First-principles data

Calculations on the (011) surface plane of Na$_4$GaAlTa$_2$O$_{10}$ (Pmc2$_1$) with r2SCAN (remark: may be polar) yield a surface formation energy of 1.23 J m-2.
With HSE06, we obtain for Ca$_2$RuPdH$_6$ (Fm$\bar{3}$m) a calculated direct band gap of 1.99 eV.
With r2SCAN+rVV10, we obtain for Ba4PdSb2 (I-42d) a heat of formation of -1.06 eV/atom.
With r2SCAN, we obtain for the (111) surface plane of Fe$_2$CoRu (Fm$\bar{3}$m) a surface formation energy of 2.84 J m-2.
Calculations on Cu$_2$Si (P6$_3$/mmc) with r2SCAN, from the Fermi surface yield a mean plasma frequency of 6.42 eV.
Calculations on Bi13O20 (P23) with HSE06 yield a calculated direct band gap of 1.68 eV.
Calculations on Ba$_2$In$_2$O$_4$(O$_2$) (Amm2) with r2SCAN, Reuss's bound at 300 K yield a Reuss bulk modulus K$_R$ at 300 K (r2SCAN) of 99.6 GPa.
Calculations on Ti$_2$TaRe$_3$ (P4/mmm) with r2SCAN yield an elastic shear modulus of 108 GPa and a Young's modulus (Y) of 284 GPa.
With r2SCAN, we obtain for Ni$_2$GaSi$_2$ (P6$_3$/mmc) a D$_{calc}$ of 6.02 g/cm³, an E$_{coh}$ of 4.65 eV/atom and a N(E$_F$) of 0.347 per eV per atom.
Calculations on Cs$_2$Zn$_3$SnTe$_6$ (C2/c) with r2SCAN+rVV10 yield a bulk modulus K of 25 GPa.
With r2SCAN, we obtain for Hf$_2$CN (P4/mmm) a net magnetic moment μ of 0.00 Bohr magnetons per atom.
Calculations on PtSeS (F$\bar{4}$3m) with r2SCAN+rVV10 yield a V/N of 21.9 Å³ per atom.
Calculations on Be$_2$Si$_8$C$_9$ (P3m1) with r2SCAN yield a TD-DFT optical penetration depth δ$_p$ at λ = 30.4 nm of 52.7 nm, a TD-DFT optical penetration depth δ$_p$ at λ = 58.4 nm of 10.0 nm, a TD-DFT reflectivity R at λ = 30.4 nm of 0.79 % and a TD-DFT reflectivity R at λ = 58.4 nm of 41.8 %.
With isotropic Eliashberg theory in r2SCAN, we obtain for Zr$_7$TaN$_8$ (P$\bar{6}$m2) a superconducting critical temperature T$_c$ from the isotropic Eliashberg equations of 3.2 K.
Calculations on MgZnO$_2$ (Pmc2$_1$) with r2SCAN yield an elastic shear modulus of 46 GPa and a Young's modulus (Y) of 124 GPa.
Calculations on Li2InGeO3N (Pmn21) with a calculation of effective masses (r2SCAN on HSE06's structure, without spin-orbit coupling) yield a DOS effective mass of electrons m$_{de}$ of 0.31 m₀, a hole DOS mass of 6.39 m₀, an average hole effective mass of 3.95 m₀, a minimum interband spacing to the next-higher band over near-edge electron states of 2.02 eV, a smallest principal value of the conduction-band effective mass tensor of 0.28 m₀ and an effective electron mass m$_n$* in the direction of largest mass of 0.40 m₀.
Calculations on CaAs2O6 (P63/mcm) with r2SCAN yield a heat of formation of -1.93 eV/atom.
With r2SCAN, we obtain for Hf$_4$ZrAl$_3$C$_7$ (P3m1) a D$_{calc}$ of 8.77 g/cm³, an energy relative to the most stable decomposition products of 87 meV/atom, an E$_{coh}$ of 7.07 eV/atom and a N(E$_F$) of 0.12 per eV per atom.
With r2SCAN, we obtain for MgIn2S4 (Fd-3m) an elastic shear modulus of 28 GPa and a Young's modulus (Y) of 73 GPa.
With HSE06, without spin-orbit coupling, we obtain for MgZn$_2$N$_2$ (P$\bar{3}$m1) (wavelength: 470, thickness: 500, diameter: 20, bias: 1.2, gap: HSE06, bands: semilocal) a calculated photodiode E$_g$ of 1.46 eV.
Calculations on HgIn$_2$Se$_2$ (P$\bar{3}$m1) with r2SCAN with independent particles and HSE06's gap, where absorption reaches 1 per μm yield a photon energy at which the absorption coefficient reaches 1 μm⁻¹ of 1.13 eV.
With r2SCAN, we obtain for the (331) surface plane of NiIrSi (F$\bar{4}$3m) (spin polarization neglected) a surface formation energy of 2.27 J m-2.
With r2SCAN, we obtain for Ta2CuC (P63/mmc) a net magnetic moment μ of 0.00 Bohr magnetons per atom.
Calculations on Mg$_2$HgCdS$_4$ (Pmm2) with r2SCAN yield a V/N of 24.0 Å³ per atom.